First-principles data

Crystal; Case; Method; Remark; Thermochemical threshold energy at 0 K [eV]
Cl⁺ fragment ion production via e⁻ + BClBr → BBr + Cl⁺ + 2e⁻ in the gas phase; -; B2GP-PLYP-D3(BJ)//ωB97X-D3(BJ); not checked against measurements; 16.51
electron-induced heterolytic cleavage AuCl(NH3) → Au(NH3)⁺ + Cl⁻ in the gas phase; -; CCSD(T)//ωB97X-D3(BJ); not checked against measurements; 7.63
gas-phase dissociative ionization e⁻ + Zn(OH)(Me-amd) → Zn(OH)⁺ + Me-amd + 2 e⁻; Me-amd: N,N'-dimethylacetamidinato; ωB97M-V//ωB97X-D3(BJ); not checked against measurements; 12.28
gas-phase EI fragmentation ZrF2Cl + e⁻ → [ZrFCl]⁺ + F + 2e⁻; -; PBE0-D3(BJ)//ωB97X-D3(BJ); not checked against measurements; 13.96
gas-phase dissociative electron attachment e⁻ + BMe(NH2)2 → BMe(NH2) + NH2⁻; -; PBE0-D3(BJ)//ωB97X-D3(BJ); not checked against measurements; 4.76
the gas-phase dissociative ionization e⁻ + SiHBr2I → SiHBr2 + I⁺ + 2 e⁻; -; CCSD(T)//ωB97X-D3(BJ); not checked against measurements; 13.28
the gas-phase ion-pair formation e⁻ + MoCpH(CO)3 → MoH(CO)3⁺ + Cp⁻ + e⁻; -; PBE0-D3(BJ)//ωB97X-D3(BJ); not checked against measurements; 10.44
the gas-phase dissociative ionization e⁻ + SiHBr2I → SiHBrI⁺ + Br + 2 e⁻; -; r²SCAN-D4//ωB97X-D3(BJ); not checked against measurements; 11.32